At the r2SCAN level, CuTi2SbO6 (P31m) shows a calculated band-gap energy of 1.88 eV. According to r2SCAN+U+rVV10, trigonal Ni2Fe2O3(TeO3)2 (P321) has an E_form of -1.34 eV/atom. According to r2SCAN, monoclinic MoSi2O7 (C2) has a mean atomic volume of 15.7 Å^3/atom. At the r2SCAN level, cubic TiFeCoGe (F-43m) shows a mean atomic volume of 12.2 Å^3/atom. According to r2SCAN+rVV10, monoclinic ordered Sn0.8Si0.2O2 (P2_1) has an E_form of -2.13 eV/atom. According to r2SCAN, tetragonal HfFe4Al8 (I4/mmm) has an E_form of -0.36 eV/atom. According to r2SCAN, tetragonal Y2RuO5 (I4/m) has a mass density of 5.75 g/cm³ and an E_coh of 6.41 eV/atom. At the r2SCAN level, orthorhombic Mn4Al9 (Fmm2) shows a mean atomic volume of 14.6 Å^3/atom. According to r2SCAN, tetragonal Na2Ru2Ge2B (I4/mmm) has an E_form of -0.20 eV/atom. According to r2SCAN+U, Cs4Li2Cu4CoAlF24 (P2/m) (remark: the magnetic order is undecided) has a magnetization M of 0.11 Bohr magnetons per atom. At the r2SCAN level, rhombohedral MgInZrN3 (R3m) shows a magnetization M of 0.00 Bohr magnetons per atom. At the G0W0 from r2SCAN (with r2SCAN's spin-orbit coupling added) level, hexagonal potassium arsenide (P6_3/mmc) shows a calculated direct bandgap E_g,dir (G0W0 with SOC) of 0.98 eV and a lowest direct bandgap relative to the fundamental bandgap (one-shot GW with spin-orbit interaction) of 0.02 eV. At the r2SCAN level, the (121) surface plane of orthorhombic yttrium nickelate shows a surface energy γ of 1.45 J/m^2. At the r2SCAN+rVV10 level, orthorhombic Ag2MnSe3S (Pmn2_1) (remark: the magnetic order is undecided) shows a max. atomic moment of 3.95 μ_B, a magnetization of 0.00 T, an absolute DOS spin polarization at E_F of 0.00 % and a ferromagnetic stabilization energy relative to the lowest competing magnetic order of -3 meV per magnetic atom. At the r2SCAN level, B2 VRu (Pm-3m) (no spin) shows a bulk elastic modulus of 272 GPa. At the r2SCAN level, orthorhombic Ir3TaO8 (Immm) shows a mass density of 11.14 g/cm³, a formation energy with respect to competing phases of 69 meV per atom, an E_coh of 5.82 eV/atom and a Fermi-level density of states of 0.33 per eV per atom.